Computed values

| formula | space group | system | theory | remark | segregation energy to the dislocation with E_F at VBM + 0.16 eV, sign chosen so that positive means attraction [eV] | segregation energy to the dislocation with E_F at VBM + 2.15 eV, sign chosen so that positive means attraction [eV] |
|---|---|---|---|---|---|---|
| gallium mononitride | P6₃mc, hexagonal | Ga-site B at a full basal ⟨a⟩ screw dislocation, Burgers vector 1/3⟨11-20⟩, line along ⟨11-20⟩, core structure: shuffle set, in the middle of a six-membered ring, one defect per 12.7 Å of line | DFT-r2SCAN | this method missed its lab check in Si | 1.96 | 1.39 |